First-principles data

Compound & Symmetry & Functional & Volumetric mass density [g/cm³] & Average nearest-neighbor distance [angstrom] & Cell length a [angstrom] & Lattice parameter b [angstrom] & c [angstrom] & Cell angle beta (conventional cell) [deg] \\
\hline
monoclinic ordered Zr0.5Ti0.5V5 & C2/m, monoclinic & r2SCAN meta-GGA & 6.252 & 2.516 & 8.862 & 6.109 & 6.741 & 109.3 \\